Computed values

Formula & Space group & Case & Method & Remark & Result \\
\hline
GaN(0001), with three Cl for every four top Ga atoms & - & etch step *GaCl + *N + HF(g) + HF(g) → *GaCl-F + *N-H + HF(g) (HF splitting its H-F bond over GaCl and N, with a second HF as the proton's relay), one N at the site coordinated before the step to Ga at 1.93, 1.94, 1.95 and 1.98 Å, 1.05 nm² simulation cell & r2SCAN+rVV10 & not checked against measurements; other bonds change too; the polar slab has an unscreened field; the product isn't quite the equation's & reaction energy from the separated reactants to the separated products 0.50 eV; reaction energy with products still adsorbed, relative to the separated reactants 0.30 eV \\
2×1-reconstructed Si(100) with both atoms of each dimer terminated by one H apiece & - & reaction Si-H* + Ru(PhEt)(Et-chd) → Si-Ru(Et-chd)(PhEt·H)* (Ru(PhEt)(Et-chd) = (1-ethyl-1,4-cyclohexadiene)(ethylbenzene)ruthenium), at a gas pressure of 10 Pa, in a 1.18 nm² simulation cell & transition-state theory on optB88-vdW//r2SCAN+rVV10 & r2SCAN+rVV10 missed its lab check on sticking probabilities; a higher saddle may lie on the way; a lower path may exist; crowded by its periodic images; with estimated vibrations & log10[k(250 °C)/s⁻¹] for the adsorbed precursor state reacting -0.5 \\
layered Ruddlesden-Popper perovskite Ca2TiO4 & - & (001) film at -2% biaxial strain, space group Pbca, the ideal Ruddlesden-Popper cell's axes a ≤ b, single domain at 0 K and fixed strain & DFT-PBEsol & the same calculation in r2SCAN+rVV10 missed its lab check & secant permittivity along the film normal between ±1 MV/cm 19.9; field-induced polarization perpendicular to the film at 1 MV/cm 1.68 μC cm⁻²; stored energy density at an out-of-plane field of 1 MV/cm 0.84 J/cm³ \\
reaction Ti(CH3)2Cp2* → Ti(CH2)(CH3)Cp2* + H* on Al-terminated Al3Ti(110) & - & - & RPBE//rev-vdW-DF2 & this method puts whole depositions too far uphill & ΔEr (each adsorbed species calculated separately) 0.45 eV \\
wurtzite-structure AlN with 16.7% of its cation sites occupied by In & - & (0001) film, εxx = εyy = -3%, single SQS cell (Al40In8N48) & r2SCAN+rVV10 & - & mean BEC of Al perpendicular to c 2.55 e; mean Born dynamical charge of Al along [0001] or [001] (c axis) 2.68 e; mean BEC of In perpendicular to c 2.62 e; mean Born dynamical charge of In along [0001] or [001] (c axis) 2.81 e; mean BEC of N perpendicular to c -2.56 e; mean Born dynamical charge of N along [0001] or [001] (c axis) -2.70 e \\
step in which adsorbed CH2CH(CH2)O and adsorbed O react to give adsorbed CH2CH(CH)O and adsorbed OH on Ir(111) & - & - & harmonic transition-state theory on r2SCAN+rVV10//rev-vdW-DF2 & the same calculation in rev-vdW-DF2 missed its lab check on barriers & log₁₀(k1/s⁻¹), forward step, per site with θ = 1 for each adsorbed reactant, T = 200 °C -0.4; log₁₀(k1/s⁻¹), forward step, per site with θ = 1 for each adsorbed reactant, T = 300 °C 2.0; log₁₀(k1/s⁻¹), forward step, per site with θ = 1 for each adsorbed reactant, T = 400 °C 3.6; log10 of the reverse rate constant in s⁻¹ at 300 °C, per site at unit coverages 7.4 \\
reduced-density amorphous InGaZnO4 (ρ = 4.75 g cm⁻³) & - & In atom (with a share of the trapped electrons; neighbours O at 2.12, 2.14 and 2.19 Å; nearest metal Zn at 2.57 Å; 3.12 Å from the defect) at interstitial H (charge -1; as a hydroxyl; nearest metals Zn at 2.6 Å, In at 2.7 Å, Ga at 2.7 Å, Zn at 2.8 Å and Ga at 2.9 Å) & LAK ΔSCF on r2SCAN geometries & not checked against measurements; a learned potential made the glass; metals trap two of the electrons, and in HSE06 such forms are almost never as stable as charge +1; includes a lasting rearrangement of the glass; without the cell's charged background, about 0.2 eV higher per unit of positive charge & ΔBE(In 3d) relative to the In mean in the defect-free film -0.31 eV \\
β-N4Si3 & - & N antisite on the Si site, charge 0, spin 1/2, about C1 symmetry, nucleus: Si with 4 N at 1.71 to 1.79 Å, 2.8 Å from the atom with the most spin & hybrid DFT (HSE06) & the isotropic part lacks core polarization & isotropic hyperfine interaction with the ²⁹Si nucleus -16.1 MHz; b(²⁹Si) (A∥ = a + 2b) -1.78 MHz \\
sphalerite-type GaN with Sc occupying 45.8% of the cation sublattice & - & zero stress, one Ga26Sc22N48 special quasirandom structure (SQS) & HSE06 on r2SCAN+rVV10 geometries & this method missed its lab check & computed band gap (counting any defect levels) 3.92 eV \\
I2 adsorbed on the Si-terminated (112) surface of tetragonal WSi2 & - & - & rev-vdW-DF2 & some starts fell apart, so it may be short-lived & nearest surface Si distance from adsorbate I 2.57 Å; I–I bond distance in the adsorbate 2.98 Å \\
MoN & Pnma & Ti diffusion by exchange with a vacancy, substituting for Mo, with an Mo vacancy partner, cell setting b < c < a, rich conditions bounded by the elemental phases or by spontaneous vacancy formation, other compounds neglected & RPBE on r2SCAN geometries & the same calculation in r2SCAN missed its lab check; the perfect host can distort, which makes this less sure; diffusion in real samples may be far faster & Q with thermal equilibrium vacancies (Mo-rich limit) 3.13 eV; Q with thermal equilibrium vacancies (N-rich limit) 2.69 eV \\
LaI2 & I4/mmm & r2SCAN structure & LAK + Boltzmann transport with a constant relaxation time & the same calculation in r2SCAN missed its lab check on Hall coefficients for a constant mean free path; without dispersion, so weakly bound layers or chains may lie too far apart; the mean Hall coefficient's sign depends on the scattering that is assumed; so anisotropic that a polycrystal's value can lie far from the mean; numerically unsure, as it hardly conducts in one direction & ordinary Hall coefficient for B ∥ a and ωcτ ≪ 1 at 295 K (RH < 0 for electrons) -4.94 ×10⁻¹⁰ m³/C; weak-field ordinary Hall constant at 295 K for a c-axis field (positive if hole-like) 7.15 ×10⁻¹⁰ m³/C; direction-averaged ordinary low-field Hall coefficient RH at 295 K (negative for electrons) -0.910 ×10⁻¹⁰ m³/C \\